Simulation summary

HISS predicts that a complex of Lu replacing Hf and Lu replacing Hf in monoclinic hafnia [P2_1/c, no. 14] (N↑ − N↓ equivalent to 1 μB at q = +1 and 0 μB at q = 0) (remark: the host also self-traps holes; such values missed their lab check) has a vertical photoionization energy (hole release from charge +1) of 2.46 eV.